| Compound | Symmetry | Functional | Result |
|---|---|---|---|
| In3Al2As3P2 | #160 | PBE0 | computed minimum direct energy gap 1.956 eV |
| YMoN3 | #26 | PBEsol | formation energy -0.99 eV atom⁻¹ |